Computed values

According to r²SCAN+DMFT at 600 K with a fixed double counting, paramagnetic, Pd3Te [I-4, tetragonal] has an E_g (DMFT, paramagnetic) of 0.0 eV, a DMFT mass enhancement of 1.04, a Sommerfeld constant per formula unit calculated within DMFT of 3.4 mJ/(mol K²), a max. local √⟨m_z²⟩ (DMFT) of 0.65 μB and a maximum persistent local magnetic moment along one axis in the paramagnetic state (DMFT) of 0.02 μB. In experiments on Pd3Te (phase not stated), the band gap is 0 eV (a metal, no gap).
At the r²SCAN+DMFT at 600 K with a fixed double counting, paramagnetic level, Cu3Co3Se8 [R-3m, rhombohedral] shows an E_g (DMFT, paramagnetic) of 0.0 eV and a DMFT mass enhancement of 1.06.
At the PBEsol+DMFT at 600 K with a fixed double counting, paramagnetic level, Ti8C4N3 [C2/m] shows an E_g (DMFT, paramagnetic) of 0.0 eV, a DMFT mass enhancement of 1.12, a Sommerfeld constant per formula unit calculated within DMFT of 13.2 mJ/(mol K²), a max. local √⟨m_z²⟩ (DMFT) of 1.51 μB and a maximum persistent local magnetic moment along one axis in the paramagnetic state (DMFT) of 0.07 μB.
At the PBEsol+DMFT at 600 K with a fixed double counting, paramagnetic level, V2CrAl [F-43m] (double counting: fixed, bands: pbesol, kelvin: 600) shows an E_g (DMFT, paramagnetic) of 0.0 eV, a DMFT mass enhancement of 2.10, a Sommerfeld constant per formula unit calculated within DMFT of 43.2 mJ/(mol K²), a maximum persistent local magnetic moment along one axis in the paramagnetic state (DMFT) of 1.34 μB and a max. local √⟨m_z²⟩ (DMFT) of 2.52 μB.
According to PBEsol+DMFT at 600 K with a fixed double counting, paramagnetic, Ti2MnIn [Fm-3m] (double counting: fixed, bands: pbesol, kelvin: 600) has an E_g (DMFT, paramagnetic) of 0.0 eV, a DMFT mass enhancement of 2.17, a Sommerfeld constant per formula unit calculated within DMFT of 9.9 mJ/(mol K²), a long-time local moment from DMFT of 1.81 μB and an instantaneous on-site magnetic moment m_inst (DMFT) of 2.63 μB.
According to PBEsol+DMFT at 600 K with a fixed double counting, paramagnetic, ScVGe [I4/mmm, tetragonal] (double counting: fixed, bands: pbesol, kelvin: 600) has an E_g (DMFT, paramagnetic) of 0.0 eV, a DMFT mass enhancement of 1.35, a Sommerfeld constant per formula unit calculated within DMFT of 14.1 mJ/(mol K²), a maximum persistent local magnetic moment along one axis in the paramagnetic state (DMFT) of 0.65 μB and a max. local √⟨m_z²⟩ (DMFT) of 2.02 μB.
According to PBEsol+DMFT at 600 K with U = 4 eV and a fixed double counting, paramagnetic, Ni4Pd5Cu [P4/m, tetragonal] (u: 4.0, double counting: fixed, bands: pbesol, kelvin: 600) has an E_g (DMFT, paramagnetic) of 0.0 eV, a DMFT mass enhancement of 1.51, a Sommerfeld constant per formula unit calculated within DMFT of 99.5 mJ/(mol K²), a maximum persistent local magnetic moment along one axis in the paramagnetic state (DMFT) of 0.43 μB and a max. local √⟨m_z²⟩ (DMFT) of 1.09 μB.
According to PBEsol+DMFT at 600 K with a fixed double counting, paramagnetic, Ti6Cr6Ge3SiSb2 [P31m, trigonal] has an E_g (DMFT, paramagnetic) of 0.0 eV, an instantaneous on-site magnetic moment m_inst (DMFT) of 2.94 μB and a long-time local moment from DMFT of 2.28 μB.